Simulation summary

r²SCAN run on UFeB4 (Pbam) finished: electron occupation of the 6d subshell per uranium atom = 2.8, centroid of the occupied U 6d PDOS (E_F = 0) = -4.53 eV, electron occupation of the 5f subshell per uranium atom = 2.8, centroid of the occupied U 5f PDOS (E_F = 0) = -1.09 eV, electron occupation of the 3d subshell per iron atom = 6.7, centroid of the occupied Fe 3d PDOS (E_F = 0) = -2.22 eV
r2SCAN+rVV10 run on C₁₀H₁₀CuN₄O₆ (P2₁/c) finished: energy above the hull (EAH) = 250 meV per atom, cohesion energy = 4.92 eV/atom, mass per unit volume = 2.05 g/cm³
r²SCAN run on NbNi₄Pt (F4̄3m) finished: ω_p = 3.23 eV, Fermi velocity v_F (rms) = 3.10 ×10⁵ m/s, λ × ρ_0 = 15.2 ×10⁻¹⁶ Ω m², charge-current spin polarization P_j = -25 %
HSE run on La₂ZnSe₄ (P2₁/m) finished: calculated minimum direct energy gap = 1.18 eV, bandgap calculated with spin–orbit coupling (SOC) = 0.86 eV [experimental value: La2ZnSe4 (phase not stated): band gap = 1.86 eV]
r²SCAN run on PtAs2 (Pnnm) finished: ε″ (interband, 3 eV) = 25, ε″ (interband, 5 eV) = 10
r²SCAN run on SrAgZn₂ (Pmn2₁) finished: average Sr Bader charge = 1.36 e, average Ag Bader charge = -0.72 e, average Zn Bader charge = -0.32 e
r²SCAN run on K₃Hg₁₁ (Immm) finished: stiffness coefficient c44 = 7.0 GPa, stiffness coefficient c55 = 2.0 GPa, stiffness coefficient c66 = 6.5 GPa
r2SCAN+U run on Li₂UF₆ (P3̄1m) finished: U spin moment magnitude (with SOC) = 1.59 μ_B, net spin moment μ_S from a spin-orbit calculation = 1.91 μB per formula unit
r2SCAN+rVV10 run on Cs₂NiWS₄ (Fddd) finished: calculated minimum direct band gap with spin-orbit coupling = 1.10 eV
r²SCAN run on Hf2Zr3TaN6 (C2/m) finished: electron occupation of the 2p subshell per nitrogen atom = 4.1, centroid of the occupied N 2p PDOS (E_F = 0) = -5.81 eV
r2SCAN+rVV10 run on RbPbAs (P3m1) finished: electron band mass = 0.29 m_0
r2SCAN+rVV10 run on KNaZrSe₃ (C2/c) finished: average K Bader charge = 0.84 e, average Na Bader charge = 0.85 e, average Zr Bader charge = 2.00 e, average Se Bader charge = -1.23 e
r2SCAN with spin–orbit coupling run on KAg₅Cl₆ (C2/m) finished: electronic band gap at the r2SCAN+SOC level = 1.97 eV
r2SCAN shifted to the HSE06 gap run on K₂PmTbO₄ (P2/m) finished: index of refraction at 589 nm for light polarized perpendicular to the ab-plane = 1.79, b-axis refractive index at 589 nm = 1.88, refractive index n_a at 589 nm = 1.88
HSE run on Li4SrP2 (R-3m) finished: calculated energy band gap = 1.6 eV
r²SCAN run on Sr3RhTiO7 (I4mm) finished: average Sr Bader charge = 1.61 e, average Rh Bader charge = 1.64 e, average Ti Bader charge = 2.32 e, average O Bader charge = -1.26 e